DFT results

| compound | symmetry | method | La 5d electron count per atom (filled states) | La 4f electron count per atom (filled states) | normalized first moment of the occupied La 4f projected density of states about the VBM [eV] | Au 5d electron count per atom (filled states) | normalized first moment of the occupied Au 5d projected density of states about the VBM [eV] | Te 5s electron count per atom (filled states) |
|---|---|---|---|---|---|---|---|---|
| LaAuTe$_2$ | P$\bar{4}$2$_1$m | r2SCAN+rVV10 | 2.0 | 0.2 | -1.32 | 9.8 | -3.50 | 1.7 |